Simulation summary

Rb2Sc2In2O7 in P-31m / r2SCAN shifted to the HSE06 gap / ordinary-ray index of refraction at a wavelength of 589 nm: 1.96 / index of refraction for c-polarized light (589 nm): 1.90
orthorhombic C8H4ClNO2 in Pna21, orthorhombic / r2SCAN+rVV10 / number of electrons in occupied 2p states per C atom: 2.5 / occupied C 2p band centre relative to the VBM: -5.21 eV / number of electrons in occupied 1s states per H atom: 0.6 / occupied H 1s band centre relative to the VBM: -6.39 eV / number of electrons in occupied 2p states per O atom: 4.6 / occupied O 2p band centre relative to the VBM: -3.82 eV
monoclinic SrAuSi2 in P21/m, monoclinic / r2SCAN meta-GGA / imaginary part of the interband dielectric function at 3 eV: 15 / imaginary part of the interband dielectric function at 5 eV: 6.6
triclinic RuW2Te4 in P1, triclinic / r2SCAN+rVV10 / stiffness matrix element C24: 3.2 GPa / stiffness matrix element C25: 1.1 GPa / stiffness matrix element C26: -8.7 GPa / stiffness matrix element C34: -5.6 GPa / stiffness matrix element C35: -1.5 GPa / stiffness matrix element C36: 2.0 GPa
monoclinic Pd8AlSe2 in C2/m, monoclinic / r2SCAN meta-GGA / small-sphere absorption in water over the 400–700 nm range: 19 μm²/μm³ / small-sphere absorption in water over the 700–1350 nm range: 4.8 μm²/μm³
monoclinic Tl2Ag2TeS4 in C2/m, monoclinic / r2SCAN meta-GGA / hole effective mass along the b axis: 0.75 m_e / hole mass 10° off the a-axis: 1.5 m_e / effective hole mass along a direction tilted 10° from the normal to the a–b plane: 2.0 m_e
cubic CaSn3 in Pm-3m, cubic / r2SCAN meta-GGA (remark: metallic, and in good metals electrons carry most of the heat) / electronic thermal conductivity at room temperature from the Wiedemann–Franz law (PBEsol+SOC): 33 W/mK / ratio of bulk modulus to shear modulus: 1.82 / longitudinal sound velocity: 3.73 km s⁻¹ / transverse speed of sound: 2.10 km s⁻¹ / mean acoustic wave velocity: 2.34 km s⁻¹ / Debye temperature TD: 233 K / κL,min: 0.50 W/mK
orthorhombic PdPtGe2 in Pmc21, orthorhombic / r2SCAN meta-GGA / average imaginary part of the interband relative permittivity (800–2500 nm): 31